1. zinc-blende GaAs (F-43m), O on As's site next to Se on As's site, charge +1, spin 1/2, about Cs symmetry, nucleus: As with 4 Ga at 2.43 to 2.46 Å, 6.32 Å from the atom with the most spin: PBEsol on HSE06 geometries (remark: this charge is never the stable one; the isotropic part lacks core polarization; in a test radical the isotropic part was over 25% off the all-electron value) isotropic ⁷⁵As hyperfine coupling a 15.4 MHz, axial ⁷⁵As hyperfine coupling b (A∥ = a + 2b) 4.88 MHz
2. Zn on Si's site near the interface of amorphous SiO2 on amorphous InGaZnO4 (model 2), 5.7 Å into the amorphous SiO2 from interface 2, at a site bonded to 4 O: r²SCAN (remark: one site in one model; involves a charge at which the stack's own anions bond to each other; not converged with the cell's size; the same calculation in HSE06 missed its lab check) transition level above valence band of amorphous InGaZnO4 (0/-1) 0.64 eV
3. hydroxylated α-Al2O3 (0001) with a bridging OH density of 15.3 nm⁻², reaction OH* + H2O2 → OOH* + H2O (surface group's replacement), 1.37 nm² cell: transition-state theory on r²SCAN+rVV10 (remark: not checked against measurements; a lower path may exist; the product isn't quite the equation's; the products lie above the transition state) log10 of the rate constant of crossing the barrier in s⁻¹ (from the adsorbed state, 100 °C) -24.9, log10 of the rate constant of crossing the barrier in s⁻¹ (from the adsorbed state, 200 °C) -16.8, log10 of the rate constant of crossing the barrier in s⁻¹ (from the adsorbed state, 300 °C) -11.5, log10 of the rate constant of crossing the barrier in s⁻¹ (from the adsorbed state, 400 °C) -7.8
4. elementary step *Si2H6 → *SiH3SiH2 + *H on Si-terminated C54-TiSi2(111) in the presence of 10.3 preadsorbed CH3 per nm², 1.36 nm² cell: rev-vdW-DF2 (remark: this method missed its lab check on clean surfaces' barriers; the surface itself rearranges; the layer rearranges into a lower form than its reference; an adsorbed state may be short-lived; the layer has a lower arrangement that the search missed; counts from the reactant's rearranged layer; may include a further rebuilding of the surface; the barrier may be too low, as DFT didn't follow the whole path) activation barrier from the adsorbed reactant 2.35 eV
5. elementary step TiO(CH3CH(CH3)O)* → TiO* + CH3CH(CH3)O* over the N/Ti-terminated TiN(100) slab: r²SCAN+rVV10//rev-vdW-DF2 (remark: the same calculation in rev-vdW-DF2 missed its lab check) activation barrier from the adsorbed reactant 1.96 eV
6. amorphous indium zinc oxide with an atomic In:Zn ratio of 1:2, O atom (bonded to 4 Zn; 3.52 Å from the defect) at interstitial H (charge +1; as a hydroxyl; nearest metals Zn at 2.4 Å, Zn at 2.5 Å, Zn at 2.6 Å, In at 2.7 Å and Zn at 3.0 Å): HSE06 on r²SCAN geometries (remark: such values missed their lab check; a learned potential made the glass) quadrupole coupling C_Q of ¹⁷O 2.25 MHz
7. hafnon (hafnium silicate), defect pair of Y replacing Hf and F replacing O (Y_Hf–F_O), charge -1, spin 1/2, about Cs symmetry, nucleus: Si with 4 O at 1.64 to 1.68 Å, 2.89 Å from the atom with the most spin: PBEsol on HSE06 geometries (remark: this charge is never the stable one; the isotropic part lacks core polarization) isotropic ²⁹Si hyperfine coupling a -39.1 MHz, axial ²⁹Si hyperfine coupling b (A∥ = a + 2b) -8.00 MHz
8. β-Si3N4 (P63/m), Ag on Si's site, charge -1, spin 1, about Cs symmetry, nucleus: Ag with 4 N at 2.02 to 2.08 Å, part of the defect and with the most spin: PBEsol on HSE06 geometries net spin on the atom (in its Voronoi cell) 0.577 electrons
9. (Al,P)-codoped HfO2 in the non-polar Pbcn phase, with Al on 9.38% and P on 9.38% of cation sites, stress-free, one quasi-random Hf26Al3P3O64 cell: r²SCAN+rVV10 (remark: not checked against measurements) energy relative to the monoclinic phase 107.0 meV per formula unit
10. zeta-niobium pentoxide, Au replacing Nb (Au_Nb), in the growth that favours it most, with chemical potentials relative to the elements of 0 eV for Au and -7.36 eV for Nb: r²SCAN with HSE06 band edges (remark: not checked against measurements) formation energy with Fermi level at valence band top (charge -2) 8.92 eV, formation energy with Fermi level at valence band top (charge -3) 11.98 eV, formation energy with Fermi level at valence band top (charge -4) 15.21 eV, formation energy with Fermi level in mid gap 4.43 eV
11. bixbyite indium oxide, defect pair of Zn replacing In and Ge replacing In (Zn_In–Ge_In), charge +1, spin 1/2, on the In site with 6 O at a mean 2.18 Å and the In site with 6 O at a mean 2.19 Å, about C1 symmetry, nucleus: Ge with 6 O at 1.89 to 1.98 Å, part of the defect, 5.23 Å from the atom with the most spin: HSE06 (remark: a lower, rearranged state exists; the sign means little, as η is near 1) quadrupole coupling eQVzz/h of ⁷³Ge -12.9 MHz, field-gradient asymmetry η 0.95
12. HCOOH* → CHOH* + O* on acac-precovered Rh(211) (1.7 acac/nm²), 1.78 nm² cell, acac: acetylacetonate: harmonic transition-state theory on optB88-vdW//rev-vdW-DF2 (remark: the same calculation in rev-vdW-DF2 missed its lab check on clean surfaces' barriers) log10 of the forward rate constant in s⁻¹ (200 °C) 1.5, log10 of the forward rate constant in s⁻¹ (300 °C) 3.2, log10 of the forward rate constant in s⁻¹ (400 °C) 4.5, log10 of the backward rate constant in s⁻¹ (300 °C, per site at unit coverages) 1.8
13. bare tetragonal SrTiO3(001), SrO-ended, ordered monolayer of the alcohol C10H5F17O (R-OH → RO* + H*, R = 1H,1H,2H,2H-perfluorodecyl, H* on a surface anion), 3.3 molecules per nm², 1 per cell: optB88-vdW on rev-vdW-DF2 geometries (remark: this kind of calculation missed its lab check; such changes were mostly too negative) change in work function on coating (the step in the vacuum level, with no band bending) 2.35 eV
14. cuprite (cuprous oxide), defect pair of Zn replacing Cu and Zn replacing Cu (Zn_Cu–Zn_Cu), in its lowest form at each charge: HSEsol (remark: not checked against measurements) lowest principal value of the elastic dipole (positive if it expands the crystal) (charge 0) 2.5 eV, middle principal value of the elastic dipole (positive if it expands the crystal) (charge 0) 2.7 eV, highest principal value of the elastic dipole (positive if it expands the crystal) (charge 0) 5.5 eV
15. the reaction SiH3Cl* → SiH2Cl* + H* on Si-terminated tetragonal MoSi2(112) precovered with 4.0 N(CH3)2 per nm², 1.24 nm² cell: optB88-vdW//rev-vdW-DF2 (remark: the same calculation in rev-vdW-DF2 missed its lab check on clean surfaces' barriers) activation barrier from the adsorbed reactant 0.78 eV, reverse activation barrier from the separately adsorbed products 1.27 eV, energy of the transition state relative to the gas-phase reactant 0.36 eV
16. ruthenium (P63/mmc, hexagonal), Ge randomly substituted for Ru, 12.0 per 100 lattice sites: LDA on PBEsol geometries density of states at the Fermi level 0.85 states/(eV atom)
17. clean (100) facet of ZrN, ordered monolayer of the phosphonic acid C18H39O3P (R-PO(OH)2 → RPO3H* + ½ H2, R = octadecyl), 3.18 molecules per nm², 1 per cell: optB88-vdW on rev-vdW-DF2 geometries (remark: this kind of calculation missed its lab check; such changes were mostly too negative; noisy by about 0.05 eV) change in work function on coating 0.19 eV
18. freestanding (010)-oriented Hf0.5Zr0.5O2 thin film 6 cation layers thick, cut from the ferroelectric orthorhombic Pca2_1 phase, polar axis c, Hf and Zr in alternate planes, with 2 × (O replaced by NH) on each face per 27 Å² cell: r²SCAN+rVV10 (remark: not checked against measurements) magnitude of the shear surface stress along the cell's 5.06 Å edge 0.11 N/m
19. amorphous gallium zinc oxide with an atomic Ga:Zn ratio of 2:1, Ga atom (bonded to 4 O; 4.00 Å from the defect) at interstitial H (charge +1; as a hydroxyl; nearest metals Ga at 2.5 Å, Zn at 2.6 Å, Ga at 3.2 Å, Zn at 3.3 Å and Ga at 3.3 Å): r²SCAN (remark: not checked against measurements; a learned potential made the glass; includes a lasting rearrangement of the glass; without the cell's charged background, about 0.2 eV higher per unit of positive charge; with the core hole its sign may differ) initial-state Ga 1s binding-energy shift (relative to its element's mean in the defect-free film) -0.26 eV, initial-state Ga 1s binding-energy shift (relative to the same atom without the defect) 0.04 eV
20. amorphous 1:3:6 indium-gallium-zinc oxide, Zn atom (bonded to 4 O; 3.43 Å from the defect) at interstitial H (charge +1; as a hydroxyl; nearest metals Ga at 2.4 Å, Ga at 2.5 Å, Zn at 2.6 Å, Zn at 2.7 Å and Ga at 2.9 Å): LAK on r²SCAN geometries (remark: such values missed their lab check; a learned potential made the glass) quadrupole coupling C_Q of ⁶⁷Zn -15.2 MHz
21. AlSb (F-43m), S on Sb's site, charge +1, no free-carrier scattering: PBEsol (partly with r²SCAN force constants) + T-matrix and Boltzmann transport (remark: the same calculation in r2SCAN missed its lab check on dopants that give free carriers; the defect's scattering is probably a little low) lattice thermal conductivity at 300 K (1e17 defects/cm³) 40.7 W/(m K), lattice thermal conductivity at 300 K (1e18 defects/cm³) 40.3 W/(m K), lattice thermal conductivity at 300 K (1e19 defects/cm³) 37.2 W/(m K), lattice thermal conductivity at 300 K (1e20 defects/cm³) 25.8 W/(m K), lattice thermal conductivity at 300 K (1e21 defects/cm³) 11.1 W/(m K)
22. monoclinic hafnium oxide, B replacing Hf (B_Hf), charge +3, B relaxed off the site, like an interstitial beside a vacancy, no free-carrier scattering, 1e20 defects/cm³: HSE06 (partly with r²SCAN force constants) + T-matrix and Boltzmann transport (remark: the same calculation in r2SCAN missed its lab check on dopants that give free carriers; the defect's scattering is probably a little low; the host's anharmonic force constants fit less well than usual) mean phonon-defect scattering rate from the force-constant change alone (1.5 THz) 20 ns⁻¹, mean phonon-defect scattering rate from the force-constant change alone (2 THz) 100 ns⁻¹, mean phonon-defect scattering rate from the force-constant change alone (3 THz) 140 ns⁻¹, mean phonon-defect scattering rate from the force-constant change alone (4 THz) 130 ns⁻¹, mean phonon-defect scattering rate from the force-constant change alone (6 THz) 150 ns⁻¹, mean phonon-defect scattering rate from the force-constant change alone (8 THz) 170 ns⁻¹
23. antipolar Pbca-Hf0.5Zr0.5O2 with 6.25% of the host cations replaced by strontium and 3.12% of the oxygen sites left vacant to compensate, clamped to the polar phase's (111) plane at -2% biaxial strain, in its own lowest orientation, one quasi-random Hf15Zr15Sr2O62 cell: HSE06 on r²SCAN+rVV10 geometries (remark: not checked against measurements) highest filled level relative to the polar Pca21 film's (aligned at the anions) -0.10 eV, lowest empty level relative to the polar Pca21 film's (aligned at the anions) 0.17 eV
24. ordered In0.25Al0.75P (P-43m, cubic), Ba replacing In (Ba_In), an ordered alloy: r²SCAN distance from the Ba atom to its nearest neighbour, P (charge +1) 2.89 Å, displacement of the Ba atom from the lattice site (charge +1) 0.82 Å, distance from the Ba atom to its nearest neighbour, P (charge 0) 2.85 Å, displacement of the Ba atom from the lattice site (charge 0) 0.65 Å, distance from the Ba atom to its nearest neighbour, P (charge -1) 2.90 Å, displacement of the Ba atom from the lattice site (charge -1) 0.12 Å